{"formula": "α-cristobalite SiO2(101) with 4.9 single silanols per nm²", "case": "band of the antisymmetric B-Cl stretch of Cl bonded to B (mixed with the skeletal bend at B bonded to two Cl and O; one mode per cell) at the reacting site after the step O-H* + BCl3 → O-BCl2* + HCl, 1.6 nm² cell", "xc": "DFT (PBEsol)", "remark": "not checked against measurements; the product may have lower forms", "IR intensity per cell with the field normal to the surface [km/mol]": 20}
{"formula": "bare Mo(110)", "case": "band of the rock of CH3 bonded to three Mo (the higher in wavenumber of 2 such; one mode per cell) at the reacting site before the step Me* + H* → CH4 (earlier: CH4 dissociates at a bond to H), 1.1 nm² cell", "xc": "DFT (PBEsol)", "remark": "not checked against measurements", "IR intensity per cell with the field normal to the surface [km/mol]": 0.0}
{"formula": "otherwise hydrogen-covered silicon (110) face", "case": "band of the Si-H stretch of SiH bonded to Ge and two Si (one mode per cell) beside the reacting site before the step SiH2Cl2(g) → SiH2Cl* + Cl* (at two bonded surface atoms (bare Si and bare Ge)), 1.3 nm² supercell", "xc": "rev-vdW-DF2", "remark": "not checked against measurements", "IR intensity per cell with the field normal to the surface [km/mol]": 5.7}
{"formula": "hydroxylated hexagonal La2O3(0001) surface with 10.0 OH/nm²", "case": "band of the O-H stretch of OH bonded to three La (the lower in wavenumber of 2 such; one mode per cell) at the reacting site before the step O-H* + MoO2Cl2 → O-MoO2Cl* + HCl, 1.2 nm² supercell", "xc": "DFT (PBEsol)", "remark": "not checked against measurements; one of several forms of this termination; rough, from few k-points", "IIR per cell (in-plane, x + y) [km/mol]": 9.9}
{"formula": "SH/H-terminated Ge(100)-(2×1) (one of each per dimer, all SH on the same side of the dimer row)", "case": "band of the Ge-S stretch of SH bonded to Ge and Hf (one mode per cell) at the reacting site after the step S-H* + HfCl4 → S-HfCl3* + HCl, 1.3 nm² supercell", "xc": "rev-vdW-DF2", "remark": "not checked against measurements; the product may have lower forms", "IR intensity per cell with the field normal to the surface [km/mol]": 0.7}
{"formula": "bare W(110)", "case": "band of the bend of CH bonded to two C and Ru (mixed with the C-C stretch of CH bonded to two C and Ru; the 4th highest in wavenumber of 6 such; 2 modes per cell) at the reacting site after the step RuCp2 → Ru(C5H5)* + C5H5*, 1.1 nm² cell", "xc": "r2SCAN+rVV10", "remark": "not checked against measurements; the product may have lower forms", "IR intensity per cell with the field normal to the surface [km/mol]": 0.1}
{"formula": "bare Ru(0001) surface", "case": "band of the antisymmetric Mo-F stretch of F bonded to Mo and Ru (mixed with the Ru-F stretch of F bonded to Mo and Ru; skeletal bend at Mo bonded to five F and three Ru; the lower in wavenumber of 2 such; one mode per cell) at the reacting site after the step MoF6 → MoF5* + F*, 1.0 nm² supercell", "xc": "DFT (PBEsol)", "remark": "not checked against measurements; the product may have lower forms", "IR intensity per cell with the field normal to the surface [km/mol]": 4.8}
{"formula": "amorphous InGaZnO4 with 6.9 OH/nm²", "case": "band of the W-F stretch of F bonded to W (mixed with the W-O stretch of OH bonded to Ga and W; skeletal bend at W bonded to five F and two O; the 3rd highest in wavenumber of 3 such; one mode per cell) at the reacting site before the step O-WF5* + H2O → O-WF4(OH)* + HF (earlier: WF6 binds at O-H and loses F as HF), 1.2 nm² supercell", "xc": "r2SCAN+rVV10", "remark": "not checked against measurements; one small patch, and a learned potential made the glass", "IR intensity per cell with the field normal to the surface [km/mol]": 1.3}
{"formula": "hydroxylated (0001) surface of α-Al2O3 at a bridging OH coverage of 15.3 nm⁻²", "case": "band of the O-H stretch of hydrogen-bonded OH bonded to two Al and Hf (one mode per cell) at the reacting site after the step O-H* + O-Hf(OH)3* → (O)2Hf(OH)2* + H2O (earlier: HfCl4 binds at O-H and loses Cl as HCl, then H2O replaces the grafted group's Cl with OH, releasing HCl (three times)), 1.4 nm² supercell", "xc": "r2SCAN+rVV10", "remark": "not checked against measurements; the product may have lower forms", "IR intensity per cell with the field normal to the surface [km/mol]": 1.1}
{"formula": "β-Si3N4(0001) with 6.0 NH2 and 6.0 NH per nm²", "case": "band of the bend of NH bonded to two Si (the highest in wavenumber of 3 such; one mode per cell) at the reacting site after the step N-H* + Si(nPr)Cl3 → N-Si(nPr)Cl2* + HCl, 1.5 nm² cell", "xc": "rev-vdW-DF2", "remark": "not checked against measurements; the product may have lower forms", "IR intensity per cell with the field normal to the surface [km/mol]": 82}
{"formula": "bare Cu(111) surface", "case": "band of the C-C stretch of CH bonded to two C and Ru (the higher in wavenumber of 2 such; 2 modes per cell) at the reacting site after the step RuCp2 → Ru(C5H5)* + C5H5*, 0.9 nm² supercell", "xc": "DFT (PBEsol)", "remark": "not checked against measurements; the product may have lower forms", "IR intensity per cell with the field normal to the surface [km/mol]": 0.0}